Computed values

crystal & space group & functional & result \\
\hline
Mo$_8$O$_{15}$N & #1 & r²SCAN & ρ$_{calc}$ 6.44 g/cc; formation energy with respect to competing phases 15 meV atom⁻¹; cohesion energy 5.84 eV per atom; total density of states (TDOS) at E$_F$ 0.28 per eV per atom \\
GeClF$_2$ & #140 & r²SCAN+rVV10 & ρ$_{calc}$ 3.40 g/cc; formation energy with respect to competing phases 263 meV atom⁻¹; cohesion energy 3.55 eV per atom; total density of states (TDOS) at E$_F$ 0.15 per eV per atom \\
YGe2 & I41/amd & r²SCAN & ρ$_{calc}$ 5.99 g/cc; formation energy with respect to competing phases 122 meV atom⁻¹; cohesion energy 4.53 eV per atom; total density of states (TDOS) at E$_F$ 0.33 per eV per atom \\
ThIrSn intermetallic & #189 & DFT-LDA & ρ$_{calc}$ 13.86 g/cc; formation energy with respect to competing phases -119 meV atom⁻¹; total density of states (TDOS) at E$_F$ 0.21 per eV per atom \\
BePO$_2$N & #4 & r²SCAN & ρ$_{calc}$ 2.83 g/cc; formation energy with respect to competing phases -27 meV atom⁻¹; cohesion energy 5.60 eV per atom \\
Cu$_3$PS$_4$ (copper(I) tetrathiophosphate) & #31 & r²SCAN+rVV10 & ρ$_{calc}$ 4.29 g/cc; formation energy with respect to competing phases -70 meV atom⁻¹; cohesion energy 3.91 eV per atom \\
Ac2MgCd3Al4 & P-4m2 & GGA-PBEsol & ρ$_{calc}$ 6.47 g/cc; formation energy with respect to competing phases -9 meV atom⁻¹; total density of states (TDOS) at E$_F$ 0.29 per eV per atom \\
ordered Zr$_{0.5}$Ti$_{0.5}$ & #59 & r²SCAN & ρ$_{calc}$ 5.61 g/cc; cohesion energy 5.09 eV per atom; total density of states (TDOS) at E$_F$ 0.84 per eV per atom \\
Y$_4$CON$_2$ & #166 & GGA-PBEsol & ρ$_{calc}$ 5.81 g/cc; formation energy with respect to competing phases 65 meV atom⁻¹; total density of states (TDOS) at E$_F$ 0.25 per eV per atom \\
bismuth indium sulfide BiIn$_2$S$_4$ & #74 & r²SCAN+rVV10 & ρ$_{calc}$ 5.25 g/cc; formation energy with respect to competing phases 120 meV atom⁻¹; cohesion energy 3.42 eV per atom; total density of states (TDOS) at E$_F$ 0.25 per eV per atom \\
BaAu2 & P6/mmm & r²SCAN & ρ$_{calc}$ 10.36 g/cc; formation energy with respect to competing phases -64 meV atom⁻¹; cohesion energy 3.76 eV per atom; total density of states (TDOS) at E$_F$ 0.29 per eV per atom \\
La5Sn3O & P63/mcm & r²SCAN+rVV10 & ρ$_{calc}$ 6.82 g/cc; formation energy with respect to competing phases 32 meV atom⁻¹; cohesion energy 5.24 eV per atom; total density of states (TDOS) at E$_F$ 0.47 per eV per atom \\